rev-vdW-DF2 run on Ni2SnTe2 (P6_3/mmc, no. 194), 2D sheet, 3L finished: calculated VBM–CBM gap = 0.00 eV
SCAN run on SnPtO4, Ge_{Sn} center in a sheet, doped with 25% germanium finished: ionization energy = 7.74 eV
r2SCAN meta-GGA run on Zr2O (Pnnm, no. 58) finished: electronic density of states near the Fermi level (within about 0.2 eV) = 0.409 states/eV per atom
DFT (PBEsol) run on Na4InBr5, (100) film, about 14 Å thick ({310} on the underlying cubic axes) finished: a-axis lattice constant = 6.119 angstrom, lattice parameter b = 9.580 angstrom, mean nearest-neighbour (NN) spacing = 2.910 angstrom, thickness d from the bottommost to the topmost atom = 13.11 angstrom
r2SCANh run on Cd4Hg3S6Se (P1, no. 1), Sb_{S} center (site 6 of 6), 1/12 substitution finished: calculated widest band gap in the vicinity of the Fermi level = 0.260 eV, calculated HOMO-LUMO gap = 0.000 eV
PET-OMat-S (machine-learned potential) run on HfCoNiGa (F-43m) finished: B_0 = 159 GPa
TM run on Rh7Ga (Fm-3m, no. 225) finished: electronic density of states near the Fermi level (within about 0.4 eV) = 1.043 states/eV per atom
r2SCAN meta-GGA run on Cu2Al5 (R-3m) finished: a-axis lattice constant = 2.786 angstrom, length of lattice vector c = 45.20 angstrom
HSEsol run on MnTe2S6 (C2/m, no. 12), 2D sheet, thickness 1 layer finished: maximum atom-resolved spin moment = 3.380 Bohr magnetons
HSE06 hybrid DFT run on ZrAu2Ga (Fm-3m, no. 225), (110) surface, 4.6 Å thick finished: WF = 4.21 eV
r2SCAN meta-GGA run on BaAuO2 (P6_3/mmc, no. 194) finished: atomic volume = 23.3 A^3/atom
DFT (PBEsol) run on MgCu2SiSe4 (Pmn21), Sb substituting for Se (site 1 of 3), 1 in 16 (remark: doubtful: the moment doesn't fit the electron count, so bands are partly filled on this k-mesh) finished: net spin magnetization integrated over the cell = 0.636 Bohr magnetons, maximum atom-resolved spin moment = 0.093 Bohr magnetons
TM run on HfVMn4 (F-43m), Ta substituting for Hf, 1 in 4 (remark: doubtful: it includes the strain energy of another functional's geometry) finished: substitutional energy = 0.11 eV
DFT (PBEsol) run on BaMg5Ga2 (Immm, no. 71), neutral V_{Ba} center, 32-atom supercell finished: electronic density of states near the Fermi level (within about 0.4 eV) = 0.447 states/eV per atom
DFT-LDA run on As4Se3 (R-3m, no. 166), P_{As} center (3-fold site), 1/28 substitution finished: calculated HOMO-LUMO gap = 0.000 eV
DFT (PBEsol) run on SrLaAu3 (Cmcm, no. 63), (001) surface, 4.6 Å thick finished: surface energy = 0.91 J/m²